Calculations on InAlS3 (P61) with HSE06 yield a net magnetic moment μ of 0.0 μ_B/atom.
Calculations on the (0001) facet of Nb5S8 (P312) with r2SCAN+rVV10 yield a surface formation energy of 0.2 J/m^2.
With r2SCAN+rVV10, we obtain for Th3AsN3 (R3m) a D_calc of 9.95 g cm⁻³, an energy above the convex hull of competing phases of -6 meV atom⁻¹ and an E_coh of 7.08 eV per atom.
With r2SCAN, we obtain for Nb8Al16C20F (R3m) (no spin) a D_calc of 4.72 g cm⁻³, an E_coh of 6.17 eV per atom and a density of states at the Fermi energy of 0.131 per eV per atom.